YAlO2S [P4mm], -1.2% biaxial strain in the (001) plane / DFT (LDA) / theoretical min. direct gap: 3.392 eV
carbon diselenide (CSe2) [P4_2/mnm], at 2 GPa / TASK / theoretical min. direct gap: 2.384 eV